First-principles data

Sc3P [Pnma] by rev-vdW-DF2 => maximum phonon frequency without LO-TO splitting 331 cm-1, zero-point vibrational energy (ZPVE) 0.037 eV atom⁻¹, molar vibrational entropy at 298 K (per mole of formula units) 115.0 J/(mol K)
Pt7Zn12 [Pbam, No. 55] by rev-vdW-DF2 => maximum phonon frequency without LO-TO splitting 241 cm-1, zero-point vibrational energy (ZPVE) 0.024 eV atom⁻¹, molar vibrational entropy at 298 K (per mole of formula units) 759.4 J/(mol K)
C40 tantalum disilicide [P6422, No. 181] by rev-vdW-DF2 => maximum phonon frequency without LO-TO splitting 401 cm-1, zero-point vibrational energy (ZPVE) 0.046 eV atom⁻¹, molar vibrational entropy at 298 K (per mole of formula units) 72.5 J/(mol K)
V3B4 [Immm] by rev-vdW-DF2 => maximum phonon frequency without LO-TO splitting 907 cm-1, zero-point vibrational energy (ZPVE) 0.092 eV atom⁻¹, molar vibrational entropy at 298 K (per mole of formula units) 78.6 J/(mol K)
Ta3O8 [Pmma] by rev-vdW-DF2 (remark: open d shells are described poorly without a U) => maximum phonon frequency without LO-TO splitting 966 cm-1, zero-point vibrational energy (ZPVE) 0.062 eV atom⁻¹, molar vibrational entropy at 298 K (per mole of formula units) 251.0 J/(mol K)
TaI5 (tantalum(V) iodide) [Pnma, No. 62] by rev-vdW-DF2 => maximum phonon frequency without LO-TO splitting 195 cm-1, zero-point vibrational energy (ZPVE) 0.016 eV atom⁻¹, molar vibrational entropy at 298 K (per mole of formula units) 312.0 J/(mol K)
Co5B16 [Pmma, No. 51] by rev-vdW-DF2 => maximum phonon frequency without LO-TO splitting 1066 cm-1, zero-point vibrational energy (ZPVE) 0.099 eV atom⁻¹, molar vibrational entropy at 298 K (per mole of formula units) 233.2 J/(mol K)
CsCl-type ruthenium monoaluminide by rev-vdW-DF2 => maximum phonon frequency without LO-TO splitting 347 cm-1, zero-point vibrational energy (ZPVE) 0.043 eV atom⁻¹, molar vibrational entropy at 298 K (per mole of formula units) 51.6 J/(mol K)
HfB12 (hafnium dodecaboride) [Fm-3m, No. 225] by rev-vdW-DF2 => maximum phonon frequency without LO-TO splitting 1101 cm-1, zero-point vibrational energy (ZPVE) 0.116 eV atom⁻¹, molar vibrational entropy at 298 K (per mole of formula units) 135.8 J/(mol K)
Ru4Al13 [C2/m, No. 12] by rev-vdW-DF2 => maximum phonon frequency without LO-TO splitting 446 cm-1, zero-point vibrational energy (ZPVE) 0.045 eV atom⁻¹, molar vibrational entropy at 298 K (per mole of formula units) 427.8 J/(mol K)
AlBr3 (aluminium tribromide) [P21/c, No. 14] by rev-vdW-DF2 => maximum phonon frequency without LO-TO splitting 476 cm-1, zero-point vibrational energy (ZPVE) 0.028 eV atom⁻¹, molar vibrational entropy at 298 K (per mole of formula units) 179.5 J/(mol K)
HfBr3 (hafnium(III) bromide) [P63/mcm, No. 193] by rev-vdW-DF2 (remark: has imaginary modes; open d shells are described poorly without a U) => maximum phonon frequency without LO-TO splitting 220 cm-1, zero-point vibrational energy (ZPVE) 0.021 eV atom⁻¹, molar vibrational entropy at 298 K (per mole of formula units) 179.5 J/(mol K)